When the reaction O-H* + O-Zr(OH)3* → (O)2Zr(OH)2* + H2O (condensation; following O-H* + ZrCl4 → O-ZrCl3* + HCl and then O-ZrCl3* + H2O → O-ZrCl2(OH)* + HCl and then O-ZrCl2(OH)* + H2O → O-ZrCl(OH)2* + HCl and then O-ZrCl(OH)2* + H2O → O-Zr(OH)3* + HCl; the grafted Zr is bonded to one O and one OH of the surface) on amorphous SiO2 with 4.1 OH per nm² (1.45 nm² cell) is calculated with r2SCAN+rVV10 (remark: not checked against measurements; may be largely strain; one patch of a glass that a learned potential made), the reaction energy (to the separated products) is 0.51 eV, the reaction energy (to the adsorbed products, before desorption) is -0.06 eV and the desorption energy of the gaseous product is 0.58 eV. When the Ga–Ga complex (Ga_Si–Ga_Si) in 4H-carborundum (4H polytype, charge -1, spin 1/2, on the hexagonal site of Si and the hexagonal site of Si, about Cs symmetry, nucleus: C with 4 Si at 1.88 to 1.89 Å, 6.15 Å from the atom with the most spin, mean of 2 alike) is calculated with PBEsol on HSE06 geometries, the isotropic ¹³C hyperfine coupling a is 3.78 MHz, the axial ¹³C hyperfine coupling b (A∥ = a + 2b) is 2.59 MHz and the net spin on the atom (in its Voronoi cell) is 0.024 electrons. When an O atom (bonded to 3 Ga; 2.57 Å from the defect) at an O vacancy (charge +2; the missing O was bonded to 1 In, 2 Ga and 1 Zn; nearest metals Ga at 2.1 Å, Ga at 2.3 Å, In at 2.7 Å, Ga at 3.0 Å and Zn at 3.0 Å) in a-InGaZnO (In:Ga:Zn = 2:1:1) is calculated with r²SCAN (remark: not checked against measurements; a learned potential made the glass; includes a lasting rearrangement of the glass; without the cell's charged background, about 0.2 eV higher per unit of positive charge; with the core hole its sign may differ), the initial-state O 1s binding-energy shift (relative to its element's mean in the defect-free film) is 0.70 eV and the initial-state O 1s binding-energy shift (relative to the same atom without the defect) is 0.31 eV. When an O atom (neighbours Ga at 1.81 Å (which has 4 O), Zn at 1.90 Å (4 O), Zn at 1.92 Å (4 O)) in amorphous InGaZnO4 of low density (4.75 g/cm³) (defect-free, quenched sample 5, 1 eV broadening, energy scale calibrated to ZnO's measured peak) is calculated with LAK with a full core hole on r2SCAN geometries (remark: not checked against measurements; a learned potential made the glass), the peak cross-section of the O K-edge absorption (1st of 2 peaks) is 1.41 Mb and the peak cross-section of the O K-edge absorption (2nd of 2 peaks) is 0.47 Mb. When the reaction chd* → cyclo[CH2CHCHCHCHCH]* + H* on Rh(111) precovered with 2.5 Me-amd per nm² (1.57 nm² cell, Me-amd: N,N'-dimethylacetamidinate, chd: 1,3-cyclohexadiene) is calculated with r2SCAN+rVV10//rev-vdW-DF2 (remark: the same calculation in rev-vdW-DF2 missed its lab check on clean surfaces' barriers; the slab's lower magnetic state isn't used; the clean surface's cell may differ in width; the clean surface's value is doubtful), the energy of the transition state less that on the clean surface, both relative to the gas is 0.57 eV. When the Si–Y complex (Si_Hf–Y_Hf) in ferroelectric orthorhombic hafnium dioxide (charge 0, spin 1/2, about C1 symmetry, nucleus: Hf with 7 O at 2.03 to 2.37 Å, 2.05 Å from the atom with the most spin) is calculated with r2SCAN on HSE06 geometries (remark: a lower, rearranged state exists; the electron may be partly the host's own), the net spin on the atom (in its Voronoi cell) is -0.007 electrons. We ran detailed balance with unit sticking on optB88-vdW//rev-vdW-DF2 on SiBr2I2* on Si-terminated ZrSi2(021) (c < a < b) (remark: the same calculation in rev-vdW-DF2 missed its lab check on binding energies; some starts fell apart, so it may be short-lived) and found that its log10 of the desorption rate constant in s⁻¹ (200 °C) is 7.5, its log10 of the desorption rate constant in s⁻¹ (300 °C) is 9.1 and its log10 of the desorption rate constant in s⁻¹ (400 °C) is 10.2. We ran rev-vdW-DF2 on the band of the O-H stretch of weakly hydrogen-bonded OH bonded to Ga (one mode per cell) at the reacting site after the step O-H* + MoO2Cl2 → O-MoO2Cl* + HCl on GaAs(110), with one OH on each top Ga and one H on each top As (1.4 nm² cell) (remark: the product may have lower forms) and found that its mean length of the stretching bonds is 0.979 Å. We ran HSE on the Ga–N complex (Ga_Al–N_O) in theta-aluminium oxide (#12) (charge 0, spin 1/2, on the Al site with 4 O at a mean 1.77 Å and the O site with 3 Al at a mean 1.79 Å, about C1 symmetry, nucleus: Al with 5 O at 1.88 to 2.02 Å and 1 N at 1.90 Å, 1.9 Å from the atom with the most spin) and found that its quadrupole coupling eQVzz/h of ²⁷Al is -7.77 MHz, its field-gradient asymmetry η is 0.58, its net spin on the atom (in its Voronoi cell) is -0.002 electrons, its net s spin on the atom (in its PAW sphere) is -0.003 electrons, its net p spin on the atom (in its PAW sphere) is -0.004 electrons and its net d spin on the atom (in its PAW sphere) is 0.001 electrons. We ran HSE06 on r2SCAN geometries on one impact of a neutral 25 eV Ar atom on bare Si(100)-p(2×2) surface with asymmetric dimers (incident at 55° from the normal, on a line that passes 0.80 Å from Si at the top and 1.31 Å from Si 1.4 Å below the top, slab at 0 K, at the moment of the greatest force on the projectile) (remark: not checked against measurements; one trajectory, not a mean) and found that its potential energy (relative to the slab at rest and the projectile far away) is 7.14 eV. When an O atom (neighbours Ga at 1.86 Å (which has 4 O), Zn at 1.95 Å (4 O), Ga at 2.12 Å (5 O), Zn at 2.15 Å (4 O)) in a-Ga-Zn-O (cation ratio Ga:Zn = 1:2) (defect-free, melt-quenched sample 1, broadened by 1 eV, energy scale aligned to the experimental peak of ZnO) is calculated with r2SCAN with a full core hole (remark: such values missed their lab check; a learned potential made the glass), the onset of the O K-edge absorption (where the cross-section reaches 0.25 Mb) is 532.58 eV, the centroid of the O K-edge absorption (over 528 to 548 eV) is 538.96 eV, the peak energy of the O K-edge absorption (1st of 2 peaks) is 534.7 eV and the peak energy of the O K-edge absorption (2nd of 2 peaks) is 541.6 eV. When an As dopant on a Ga site in zinc blende gallium(III) phosphide (total magnetic moment 0 μB for q = 0 and 1 μB for q = -1) is calculated with r²SCAN (remark: this method missed its lab check), the transition level above valence band (0/-1) is 1.83 eV and the transition level below conduction band (0/-1) is 0.01 eV. We ran one-shot HSE06 on r2SCAN+rVV10 orbitals and geometries on an isolated slab with 5 metal-atom layers built from bulk non-polar Pbcn Hf0.5Zr0.5O2 in the (111) orientation (hkl relative to a 4.9 Å × 5.7 Å × 5.2 Å cell, alternating Hf and Zr cation planes, each surface covered with 1 HF per 48 Å² cell) (remark: not checked against measurements) and found that its energy of the crystal that it was cut from relative to the bulk monoclinic (P21/c) phase is 82.2 meV per cation. We ran rev-vdW-DF2 on the band of the antisymmetric Mo-O stretch of O bonded to three Mo (the lower in wavenumber of 2 such; one mode per cell) at the reacting site after the step OMe* → O* + CH3* (earlier: OMe is adsorbed alone) on Mo(110) with no preadsorbed species (in-plane cell area of 1.1 nm²) (remark: not checked against measurements; the product may have lower forms) and found that its infrared intensity (per cell, field normal to the surface) is 0.1 km/mol. We ran harmonic transition-state theory on r2SCAN+rVV10//rev-vdW-DF2 on the elementary step RuO4* → RuO3* + O* on CH3-covered Ru(0001) with 5.9 preadsorbed CH3 per nm² (in-plane cell area 1.02 nm²) (remark: the same calculation in rev-vdW-DF2 missed its lab check on clean surfaces' barriers; any barrier to entering the layer is left out; may be too fast, as any rise to the separated fragments isn't counted) and found that its log10 of the reaction probability per collision from the gas (300 °C, if the layer doesn't block it) is 0.0. We ran RPBE-D3//r2SCAN+rVV10 on SiH3(NiPr2) adsorbed on bare rutile TiO2(110) (coverage 0.87 per nm², intact) (remark: not checked against measurements; depends on the slab's thickness; at best metastable, as a reacted form is lower in r2SCAN+rVV10) and found that its adsorption energy (negative if bound) is -1.02 eV. We ran PBEsol + non-self-consistent spin-orbit coupling on rescaled r2SCAN geometries on a freestanding 1.12 nm (110) film of wolfram (W) (#229) (5 layers of atoms, upper face decorated with ordered chlorine adatoms (7 nm⁻²), J ∥ [001], T = 300 K) (remark: not checked against measurements; the adsorbed atoms are so close that they probably repel and overlap) and found that its ballistic conductance per width is 10.9 G₀/nm, its ballistic conductance per cross-sectional area is 0.754 ×10¹⁵ S/m², its ratio to the bulk's ballistic conductance per area is 0.847, its ratio to the bulk's conductivity (at the same constant relaxation time) is 0.613 and its ratio to the clean film's ballistic conductance (along the same crystal direction) is 0.672. When the reaction Ta(NH3)Cp(CO)4* → TaCp(CO)4* + NH3* on N-terminated ε-TaN(10-11) is calculated with rev-vdW-DF2, the Ta-N distance in the transition state (breaking bond) is 3.47 Å, the magnitude of the transition state's imaginary frequency (rigid slab) is 95 cm-1, the net Bader charge on the adsorbate in the transition state is -3.14 e and the zero-point correction to the forward barrier is -0.07 eV. When the O interstitial near the amorphous HfO2/monolayer MoS2 interface (0.1 Å into the monolayer MoS2 from interface 2, bonded to 3 Hf at charge +2, bonded to 3 Hf at charge -2) is calculated with HSE06+D3(BJ) (remark: one site in one model; the defect moves or rebonds away from this site; its depth differs with its charge), the net spin moment (charge state -2) is 0.00 μB, the length of the O atom's shortest bond, to Hf (charge state -2) is 2.093 Å and the intrinsic atomic orbital (IAO) charge of the O atom (charge state -2) is -0.81 e. When interstitial In (In_i) diffusion in molybdenum mononitride (MoN) (#62) (cell edges ordered b < c < a) is calculated with r²SCAN (remark: not checked against measurements; the perfect host can distort, which makes this less sure), the migration barrier (along [010]) is 3.13 eV, the upper bound on the migration barrier (in all three dimensions) is 3.43 eV, the solution energy at the highest saddle (against bulk In) is 13.93 eV, the energy of the true interstitial above the lowest form, where it takes a host atom's site is 3.02 eV and the migration barrier as a true interstitial, never resting on a host atom's site is 0.66 eV. When a Zn dopant on a Mo site in molybdenum hemicarbide (Mo2C) (#60) is calculated with RPBE on r2SCAN geometries (remark: not checked against measurements), the solution energy (against bulk Zn and bulk Mo) is 1.65 eV. We ran B3LYP-D4/C-PCM on the first intermediate in the aqueous cleavage of the Si-Si bond of SiF2-Si on an edge of a ten-atom cage cut from silicon and capped with H, as on a (100) face (a cluster model of silicon) by water (helped by NH3) (3 further explicit waters, etchant at 1 mol/L, associative path; at this point: adduct) and found that its Si-Si distance (bond to the leaving group) is 2.353 Å, its Si-O distance (new bond) is 1.898 Å and its angle between the new bond and the bond to the leaving group is 92 degrees. We ran r²SCAN on an O atom (bonded to 1 In and 3 Zn; 3.31 Å from the defect) at an O vacancy holding one H (charge +1; as H on metal; the missing O was bonded to 2 In and 2 Zn; nearest metals Zn at 2.0 Å, In at 2.1 Å, Zn at 2.1 Å, In at 2.5 Å and Zn at 2.9 Å) in a-In-Zn-O (cation ratio In:Zn = 1:2) (remark: such values missed their lab check; a learned potential made the glass) and found that its quadrupole coupling C_Q of ¹⁷O is -1.72 MHz and its field-gradient asymmetry η is 0.58. When the reaction N-SiHCl2* + NH2 → N-SiCl2* + NH3 (hydrogen abstraction by a radical; following N-H* + SiHCl3 → N-SiHCl2* + HCl; the grafted Si is bonded to one NH of the surface) on β-Si3N4(0001) with 6.0 NH2 and 6.0 NH per nm² (1.50 nm² cell) is calculated with r2SCAN+rVV10, the highest occupied level of the slab (after the step, with any gaseous product gone, relative to vacuum) is -4.91 eV, the lowest unoccupied level of the slab (after the step, with any gaseous product gone, relative to vacuum) is -3.06 eV and the change in the cell's outward dipole (after the step, with any gaseous product gone, from the surface before the step) is -0.06 e Å.